DFT results

Cd3BeSe4 (P-43m), Cu on Cd's site by the study of a defect (r²SCAN+rVV10, against HSE06's band edges, with one trapped carrier's self-interaction removed) => defect formation energy at mid-gap under the most favorable growth conditions 0.09 eV
SnGeS₄ (I4̄) by an optimally tuned hybrid (PBE-based, with a spin-orbit correction) => min. direct gap minus Eg (optimally tuned hybrid DFT) 0.00 eV
BeSiAsP (Cc) by HSE => calculated lowest direct bandgap 1.71 eV, bandgap calculated with spin–orbit coupling (SOC) 1.66 eV
InAg₄Li₄ (I4/mmm) by r²SCAN => mean atomic volume 17 Å³/atom
Zr8MnCu (P-3m1) by r²SCAN => maximum magnetic moment on an individual atom 4.21 μB, Js 0.00 T, abs(P(EF)) 0.00 %, lowest energy among non-FM spin configurations, referenced to FM -54 meV per magnetic atom
Zr5Pb3As (P63/mcm), (11-22) surface by the study of adsorption in BEEF-vdW (on RPBE's structures) => Bayesian error estimate σ for the adsorption energy of hydrogen (BEEF-vdW) 0.09 eV
Y₂Ge(1 0 0) (Pnma) by r²SCAN (remark: on the second side of (100), with the saddle 2.44 eV below the gas) => Ea(N₂(g) dissociative adsorption, r2SCAN) 0.00 eV
Ga₃NiYGe (I4mm) by r²SCAN+rVV10 => magnetization M 0.0 Bohr magnetons per atom
silver antimony selenide (Pnma) by r²SCAN+rVV10 => magnetization M 0.0 Bohr magnetons per atom
Ni₈Co₄Fe (C2/m), neutral nickel-site vacancy (VNi) by r²SCAN => M_tot(with vacancy) − M_tot(pristine) -0.15 μB
YMn2C2 (P-3m1) by r²SCAN => density 5.88 g/cc, energy relative to competing phases 56 meV per atom, atomization energy per atom 5.41 eV atom⁻¹, electronic DOS g(EF) 0.36 per eV per atom
AlBa₂Ge₂ (Ibam) by r²SCAN => Wulff-averaged surface energy 0.46 J/m^2, relative area of the most exposed facet family in the Wulff construction 35 %, Wulff shape flatness 1.32, crystal elongation from the Wulff construction 1.09, sphericity (Wulff construction) 0.89, ΔEf (5 nm particle) -0.471 eV atom⁻¹
HfSr₂O₄ (P4₂/ncm), cesium at the strontium position (CsSr) by r²SCAN, against HSE06's band edges => acceptor ionization energy 1.44 eV, deepest defect energy level (above the VBM or below the CBM, whichever is closer) 1.44 eV, photon energy ħω_max at the maximum of the defect emission band 2.60 eV, classical capture barrier height in the configuration coordinate diagram 1.22 eV
CdI2-type nickel dioxide, copper at the nickel position (CuNi) by the study of a defect (r²SCAN+rVV10, against HSE06's band edges) => defect formation energy at mid-gap under the most favorable growth conditions 1.20 eV
barium titanium oxide (Amm2), sulfur interstitial (Sᵢ) by r²SCAN, against HSE06's band edges => donor level below the CBM 1.63 eV, deepest defect energy level (above the VBM or below the CBM, whichever is closer) 1.63 eV
PbCaCl₄ (C2/m) by HSE06+D3 => calculated lowest direct bandgap 4.69 eV, bandgap calculated with spin–orbit coupling (SOC) 4.04 eV, density 3.78 g/cc, energy relative to competing phases 65 meV per atom
PtCa₃As₂ (Pnma) by r²SCAN+rVV10 => density 5.41 g/cc, energy relative to competing phases 45 meV per atom, atomization energy per atom 4.38 eV atom⁻¹
ZnBa₂TeO₆ (C2/m) by r²SCAN+rVV10 => density 6.71 g/cc, energy relative to competing phases 8 meV per atom, atomization energy per atom 4.86 eV atom⁻¹
anti-Th3P4-type Bi₃La₄ by r²SCAN+rVV10 => bulk modulus 54 GPa
ZFO (Imma) by r²SCAN+U => maximum magnetic moment on an individual atom 3.96 μB, Js 0.00 T, lowest energy among non-FM spin configurations, referenced to FM -200 meV per magnetic atom [experimental value: ZnFe2O4 (spinel, Fd-3m): ordered moment 4 μB (for Fe, extrapolated to 0 K), saturation magnetisation 0.088 T (film, nanostructure, sputtered, annealed 500 C in air, nanocrystalline, residual cation disorder, field in plane)]
luzonite-type In3GaAs4 (P-43m) by HSE06 with spin-orbit coupling => minimum direct gap minus fundamental gap from HSE06 with spin-orbit coupling 0.00 eV, spin–orbit lowering of the HSE06 gap Eg 0.13 eV
Sc₃Te₂S₂ (C2/m) by r²SCAN+rVV10 => crystal elongation from the Wulff construction 1.11, Wulff shape flatness 1.24, relative area of the most exposed facet family in the Wulff construction 61 %, Wulff-averaged surface energy 0.523 J/m^2, ΔEf (5 nm particle) -1.703 eV atom⁻¹, sphericity (Wulff construction) 0.82
Zr₂BiO₂ (I4/mmm) by r²SCAN => magnetization M 0.0 Bohr magnetons per atom
Pt₂Ca₃(101̄1) (R3̄) by r²SCAN => work function Φ 2.9 eV
Zr26PtP27 (Fm-3m) by r²SCAN => mean atomic volume 18 Å³/atom
Pd₉WMg₂ (P4/mmm) by r²SCAN => bulk modulus 163 GPa
Sr23MgNi24O72 (Cm) by r²SCAN+U => mean atomic volume 12 Å³/atom
ZnMg₃O₄ (Pm3̄m), gallium at the magnesium position (GaMg) by a hydrogen-like model (on r²SCAN's band mass) (remark: a hydrogen-like estimate) => depth of the defect donor level from the conduction band edge (HSE06 hybrid functional) 0.03 eV, HSE06-calculated depth ΔE of the deepest defect level from the closer of Ec and Ev 0.03 eV
Ti₂CeSr₂O₇ (I4/mmm) by r²SCAN+rVV10 => density 5.64 g/cc, energy relative to competing phases 16 meV per atom, atomization energy per atom 6.63 eV atom⁻¹, electronic DOS g(EF) 0.50 per eV per atom
Mg₂BaS₃ (Immm), neutral sulfur-site vacancy (VS), S-rich by r²SCAN => formation energy 4.6 eV
coesite (silicon dioxide), nitrogen interstitial (Nᵢ) by the study of a defect (r²SCAN, against HSE06's band edges) => defect formation energy at mid-gap under the most favorable growth conditions 5.80 eV, formation energy of the interstitial with the Fermi level at midgap, referenced to the pure element 4.77 eV
Pt₂Ni₁₂Si₇ (P6̄) by GGA-PBEsol => formation energy -0.6 eV atom⁻¹